First-principles data

rhombohedral Y2HfNi9 (#166)
functional: r²SCAN
net μ_spin (SOC): 1.48 μB per formula unit